Calculated properties

When the (001) surface plane of monoclinic Pt7Ag4 in C2/m (thickness t = 13.4 Å) is calculated with GGA-PBEsol, the work function is 5.55 eV.
When the (110) surface of VW3 in Fm-3m (8.8 Å film) is calculated with LDA, the work function is 4.63 eV.
We ran HISS on the (001) surface of HfPdAu2 in Pmmn (15.0 Å film) and found that its work function is 4.54 eV.
When the (110) surface of ZrTa3Ga2 in Fmm2 (8.9 Å film) is calculated with r²SCAN, the work function is 4.01 eV.
When the (101) surface of Mg3IrAu2 in P4/mmm (15.0 Å film) is calculated with r2SCAN+SOC, the work function is 4.03 eV.
When the (110) surface plane of cubic TiVCrMn in F-43m (thickness t = 4.1 Å) is calculated with GGA-PBEsol, the work function is 4.47 eV.
When the (100) surface plane of monoclinic ordered LaP0.8Sb0.2 in C2/m (thickness t = 6.2 Å) is calculated with GGA-PBEsol, the work function is 3.05 eV.
When the (10-10) surface plane of hexagonal YCoGa in P-62m (thickness t = 6.0 Å) is calculated with HSE12s, the work function is 3.07 eV.
When the (101) surface of WPd5Cu4 in P4/mmm (11.0 Å film) is calculated with GGA-PBEsol, the work function is 4.78 eV.
We ran HSE06 on the (001) surface plane of cubic Co4AgSe8 in F-43m (thickness t = 10.0 Å) and found that its work function is 5.78 eV.
When the (100) surface plane of tetragonal CaMgGa3 in I-4m2 (thickness t = 4.2 Å) is calculated with r2SCAN+D4, the work function is 3.36 eV.
We ran optPBE-vdW on the (100) surface plane of tetragonal Sc2NbSi2 in P4/mbm (thickness t = 13.7 Å) and found that its work function is 3.78 eV.